Calculated properties

compound  symmetry  system  theory  V/N [Å3/atom]
Ga2AlNP2  I-4m2, #119  +3% [001] uniaxial strain  PBEsol+D3(BJ)  16.7